Computed values

Si(110), with one H on each top Si atom versus amorphous SiO2 with 4.1 OH per nm², initial uptake of methylsilane with no inhibitor, under 10 Pa of precursor by transition-state theory on rev-vdW-DF2//r2SCAN+rVV10 (no better than guessing on published processes) (remark: this method missed its lab check on sticking probabilities; first steps on ideal surfaces, not a film's selectivity; one patch of a glass that a learned potential made; the slab has a lower form; this approach missed its lab check on selectivity; uptake on H-terminated Si(110) may be too low) -> log10 of the uptake rate on H-terminated Si(110) over that on SiO2 (400 °C) -8.0, log10 of the uptake rate on H-terminated Si(110) over that on SiO2 (500 °C) -6.7, log10 of the uptake rate on H-terminated Si(110) over that on SiO2 (600 °C) -5.8